Calculated properties

[r²SCAN] W2OsN [#194], (10-10) surface: workfunction = 5.14 eV
[r²SCAN] Pd3AgSn4 [#194], (11-20) surface: workfunction = 4.23 eV